Computed values

| Formula | Space group | Method | Remark | NaTlS$_{3}$–NaTlSe$_{3}$ mixing energy (Cm endmembers as reference) [meV atom⁻¹] |
|---|---|---|---|---|
| monoclinic NaTlSe$_{2}$S | Cm, no. 8 | HSE06 | doubtful: it includes the strain energy of another functional's geometry | 11.84 |